1. Y2Ir3Si5 in Ibam: DFT-PBEsol net magnetization 0.0 μB per atom
2. Cr2MoO6 in P21212, no. 18: r2SCAN+U V/N 10 Å^3/atom
3. MnCr4VS8 in P2/m, no. 10: DFT-r2SCAN largest atomic magnetic moment 4.21 μ_B, magnetization 0.00 T, lowest energy among non-FM spin configurations, referenced to FM -100 meV per magnetic atom
4. Th2FeSb2 in Pn-3m, no. 224: DFT-r2SCAN V/N 27 Å^3/atom
5. orthorhombic GdScO3: DFT-r2SCAN largest atomic magnetic moment 6.85 μ_B, magnetization 0.00 T, lowest energy among non-FM spin configurations, referenced to FM -2 meV per magnetic atom
6. LiBiW2O8 in I-4: DFT-HSE06 E_f -1.9 eV/atom
7. SrAlSbTe4 in P-1: DFT-r2SCAN E_f -0.8 eV/atom
8. Pt3B in Imma, no. 74: DFT-r2SCAN V/N 14 Å^3/atom
9. Sr3Mn2Sb2Te2 in P-3m1, no. 164: DFT-r2SCAN V/N 33 Å^3/atom
10. NaMnBr3 in R-3, no. 148: r2SCAN+U net magnetization 0.0 μB per atom
11. Cs2K2Ni3F10 in I4/mmm, no. 139: r2SCAN+U net magnetization 0.0 μB per atom
12. Ta5Zn18 in P-3m1: DFT-r2SCAN mass per unit volume 9.91 g/cm^3, E_hull (compound itself excluded from the hull) 56 meV atom⁻¹, cohesion energy 2.93 eV/atom, density of states at the Fermi level 0.43 per eV per atom